| crystal | space group | system | functional | remark | result |
|---|---|---|---|---|---|
| Ti6CuAl5 | Cmmm | neutral Ti on the Al site (site 2 of 3), periodic cell with 36 atoms | HISS | - | density of states within about 0.4 eV of the Fermi level 0.617 states/eV per atom |
| A15 Nb3Sn | - | - | vdW-DF-cx | - | density of states within about 0.4 eV of the Fermi level 1.147 states/eV per atom |
| Ca2ScBiO6 | P21/c | (010) surface, 5.8 Å thick film | HSE06 | - | surface energy 1.17 J/m² |
| SiO2 | R-3 | Ga substituting for Si, 16.7% Ga | PBEsol+SOC | - | net spin moment of the cell 1 μB; largest spin moment on one atom 0.339 μB; largest orbital moment on one atom, in size 0.002 μB |
| RbScTe2 | R-3m | (11-20) surface, 8.5 Å thick film | r2SCAN+D3(BJ)-ATM | - | surface energy 0.45 J/m² |
| MnRh | Pm-3m | neutral Rh vacancy, 32-atom cell, Mn-rich | LDA | doubtful: it includes the strain energy of another functional's geometry | defect formation energy 2.53 eV |
| TiMnGe | Ima2 | substitutional Hf on the Ti site (11-fold site), 1 of 12 replaced | r2SCAN | doubtful | substitution energy -0.07 eV |
| HfNiAl | P-62m | Fe substituting for Ni (6-fold site), 1 in 9 | WC | doubtful: it includes the strain energy of another functional's geometry | substitution energy 0.98 eV |
| Cd3Zn5S6Te2 | P3m1 | substitutional P on the S site (site 2 of 6), 1 of 18 replaced | r2SCAN | doubtful | net spin moment of the cell 0.249 μB; largest spin moment on one atom 0.060 μB |
| BaSrRhGe | R3m | neutral Ba vacancy, 28-atom cell | HISS | - | density of states within about 0.4 eV of the Fermi level 0.757 states/eV per atom |
| Ba2IrO4 | I4/mmm | substitutional Ca on the Ba site, 1 of 10 replaced | r2SCAN+SOC | - | density of states within about 0.4 eV of the Fermi level 0.381 states/eV per atom |
| CoPt5 | Cmmm | - | PBEsol | - | longitudinal speed of sound in a polycrystal 4.539 km/s; transverse speed of sound in a polycrystal 2.260 km/s; elastic Debye temperature 310.3 K |